Within r2SCAN+rVV10, a 3-atom Pd nanocluster on β-Si3N4(10-10) whose surface holds 4.5 NH2 and 4.5 NH per nm² (energetically best arrangement flat on the substrate) (remark: the flat form isn't level) is found to have a shortest Pd-Pd distance within the cluster of 2.55 Å, a shortest distance to a surface H atom of 2.18 Å, a net Bader charge on the cluster of -0.18 e, a net Hirshfeld spin moment on the cluster of 1.7 μB and an adhesion energy against the free cluster frozen in this shape (positive if bound) of 3.11 eV.

Pd cluster with 2 atoms on Pt(111) (energetically best arrangement flat on the substrate) was studied in r2SCAN+rVV10 (remark: the program warned about an electronic state), where its shortest Pd-Pd distance within the cluster equals 2.74 Å, its shortest distance to a surface Pt atom equals 2.57 Å, its net Bader charge on the cluster equals 0.21 e, its net Hirshfeld spin moment on the cluster equals 0.0 μB and its adhesion energy against the free cluster frozen in this shape (positive if bound) equals 6.39 eV.